compound, case, method, remark, "O K-edge XANES peak height (absolute cross section, peak 1 of 3) [Mb]", O K-edge XAS peak cross-section (peak 2 of 3) [Mb], O K-edge NEXAFS cross section at the 3rd of 3 maxima [Mb]
amorphous InGaZnO4, "O atom (neighbours Ga at 1.91 Å (which has 5 O), Zn at 2.11 Å (4 O), In at 2.12 Å (6 O), In at 2.44 Å (6 O)), defect-free, quenched sample 7, 1 eV broadening, energy scale calibrated to ZnO's measured peak", LAK with a full core hole on r2SCAN geometries, not checked against measurements; a learned potential made the glass, 1.05, 0.97, 0.26